{"compound": "PtGe₄ (010)", "space_group": "No. 68", "method": "DFT (r2SCAN)", "remark": "on (010), C next to Ge, H to Pt", "r2SCAN dissociative adsorption energy of CH₄ (adjacent fragments) [eV]": 0.22}
{"compound": "Y₆Pt₂Al (100)", "space_group": "No. 71", "method": "DFT (r2SCAN)", "remark": "on (100), C next to Y, H to Pt and Y", "r2SCAN dissociative adsorption energy of CH₄ (adjacent fragments) [eV]": -1.17}
{"compound": "Sc₁₂Co₆Te (110)", "space_group": "No. 204", "method": "DFT (r2SCAN)", "remark": "on (110), next to Co and Sc", "r2SCAN dissociative adsorption energy of CH₄ (adjacent fragments) [eV]": -1.13}
{"compound": "PdAsSe (100)", "space_group": "No. 198", "method": "DFT (r2SCAN)", "remark": "on (100), C next to Pd, H to Se", "r2SCAN dissociative adsorption energy of CH₄ (adjacent fragments) [eV]": 1.70}
{"compound": "chalcopyrite copper gallium telluride (110)", "space_group": "No. 122", "method": "DFT (r2SCAN)", "remark": "on (110), C next to Ga, H to Te", "r2SCAN dissociative adsorption energy of CH₄ (adjacent fragments) [eV]": 0.63}
{"compound": "Mg₂ZnTe₃ (010)", "space_group": "No. 9", "method": "DFT (r2SCAN)", "remark": "on (010), C next to Zn, H to Te", "r2SCAN dissociative adsorption energy of CH₄ (adjacent fragments) [eV]": 1.69}
{"compound": "In₂Se₂S (110)", "space_group": "No. 109", "method": "DFT (r2SCAN)", "remark": "on (110), C next to In, H to S", "r2SCAN dissociative adsorption energy of CH₄ (adjacent fragments) [eV]": 0.04}
{"compound": "CaTa₂Ir₂ (001)", "space_group": "No. 139", "method": "DFT (r2SCAN)", "remark": "on (001), C next to Ir, H to Ir and Ta", "r2SCAN dissociative adsorption energy of CH₄ (adjacent fragments) [eV]": -0.42}